{"formula": "TiAl3", "sg": "I4/mmm", "case": "Sb on Ti's site", "xc": "r2SCAN", "net Bader charge of antimony [e]": -1.18, "magnetic moment on the Sb atom [μ_B]": 0, "trace of the relaxation volume tensor [Å³]": 13.1, "minimum Sb-Al distance [Å]": 2.81}